DFT results

At the PBEsol level, the SnGeSiN₄(100) surface (space group P2₁/m, monoclinic) (film 14.2 angstroms in thickness) shows a nearest-neighbor distance averaged over all atoms of 1.802 Å, a slab thickness between the outermost nuclei of 12.10 Å and a min. internuclear distance of 1.684 Å.

According to LDA, a film, in (110) orientation, of V₂CB (parent-cubic {100} orientation, thickness of about 8 Å, with replacement of the outermost vanadium by chromium) has a work function Φ of 5.12 eV.

According to r2SCAN, the IrCoCdSi(110) surface (space group P4mm, tetragonal) (film 6.0 angstroms in thickness) has an electronic density of states near the Fermi level (within about 0.2 eV) of 0.528 states/eV per atom, a spin polarization around the Fermi energy of -5.76 % and a largest atomic spin magnetic moment of 1.138 μB.

At the PBEsol level, a neutral Ge-on-Si antisite in Sn2Ge5Si (space group P3m1) (32-atom cell, from the pure elements) shows a ΔEf of -0.13 eV.

At the r2SCAN+D3(BJ) level, the Sc₄O₃Se₂S(100) surface (space group C2, monoclinic) (film 13.2 angstroms in thickness) (remark: doubtful: the cells may differ in a second way, such as a distortion that only some of them made, so their differences needn't come from the stated change) shows a surface energy per unit area of 0.17 J/m2.

At the r2SCAN level, a neutral As vacancy (8-fold site) in WAs2 (space group C2/m) (36-atom cell) shows an electronic density of states near the Fermi level (within about 0.4 eV) of 0.430 states/eV per atom.

At the r2SCAN+D3(BJ) level, Bi substituting for Si (site 5 of 5) in Si5C3Ge2 (space group Cm) (1 in 15) shows an electronic density of states near the Fermi level (within about 0.4 eV) of 0.128 states/eV per atom.

At the PBEsol level, the (110) surface of TaV4 (space group C2/m) (8.1 Å film) shows a work function Φ of 4.36 eV.

At the r2SCAN level, the (100) surface of CaPd2As2 (space group I4/mmm) (4.3 Å film) shows a nearest-neighbor distance averaged over all atoms of 2.522 Å, a slab thickness between the outermost nuclei of 2.559 Å and a min. internuclear distance of 2.440 Å.

At the PET-OMAD-S (machine-learned potential) level, InGa₃PBi₃ (space group R3m, rhombohedral) shows an arithmetic mean of the Voigt and Reuss shear moduli of 17.69 GPa, an aggregate Young's modulus Y (VRH) of 46.89 GPa, a single-crystal elastic constant C11 of 72.06 GPa, a single-crystal elastic constant C12 of 33.84 GPa, a single-crystal elastic constant C13 of 29.52 GPa and a single-crystal elastic constant C33 of 73.35 GPa.

At the PBEsol level, ordered GeS₀.₄Te₀.₆ (space group Cm, monoclinic) shows an a-axis lattice constant of 7.165 Å, a b of 4.016 Å and a c-axis lattice parameter of 16.33 Å.

At the PBEsol level, the delafossite silver aluminate(112̄0) surface (space group R3̄m, rhombohedral) (film 7.2 angstroms in thickness) shows a calculated Eg (direct) of 1.457 eV.